First-principles data

[HSE06 hybrid DFT] Ca2RhN2 (I4/mmm, #139): calculated electronic band gap = 0.0 eV
[DFT (PBEsol)] In3AlP3As (Amm2, #38), biaxial ε∥ = +1.2%, (010) plane (remark: without LO-TO splitting): highest Γ-point phonon frequency = 392 1/cm
[r2SCAN meta-GGA] Sn5Te (C2/m, #12): calculated density = 7.230 g/cc, average nearest-neighbour interatomic distance = 3.248 Å, length of lattice vector a = 11.83 Å, b lattice parameter = 3.768 Å, cell parameter along the c axis = 7.839 Å, β angle of the conventional unit cell = 108.6 °
[r2SCAN+rVV10] CaSc2Te3 (P-3m1, #164): heat of formation = -1.5 eV per atom
[r2SCAN-L] K2PtF4Cl2 (I4/mmm): calculated electronic band gap = 1.9 eV
[PET-OMAD-S (machine-learned potential)] SrCaZr2N4 (P4mm, #99): volume = 16 Å^3/atom
[OFR2] InB3Sb2As2 (Amm2): heat of formation = 0.3 eV per atom
[HSE06 hybrid DFT] MgIr2Ga (Fm-3m, #225) (remark: without LO-TO splitting): highest Γ-point phonon frequency = 353 1/cm
[DFT (PBEsol)] Tl2ThSnS4 (P2/m, #10): heat of formation = -1.0 eV per atom
[HSE06 hybrid DFT] LiHSe (Cc), +0.8% uniaxial strain along [001]: calculated electronic band gap = 3.9 eV
[PBEsol+DMFT] La2Ni2GeAs (P-6m2): largest lasting magnetic moment of any d shell in the paramagnetic regime = 0.083 Bohr magnetons, maximum equal-time d-shell moment = 1.016 Bohr magnetons, mass enhancement m*/m = 1.242
[DFT (PBEsol)] MgSc2In (Fm-3m, #225): volume = 22 Å^3/atom